Simulation summary

| Crystal | Space group | System | Functional | Result | measured |
|---|---|---|---|---|---|
| wurtzite InAs | P6_3mc, No. 186 | (10-10) slab, 7.5 Å slab | SevenNet-l3i5 (machine-learned potential) | surface energy 0.41 J/m² | InAs (F-43m): surface energy = 0.43 J/m² (single crystal, (110) face, indentation) |
| V2ZnAl | P4/mmm, No. 123 | (110) slab, 3.7 Å slab | PBEsol | mean distance to the nearest neighbour 2.512 Å; distance between the film's outermost nuclei 2.053 Å; shortest distance between two atoms 2.433 Å | - |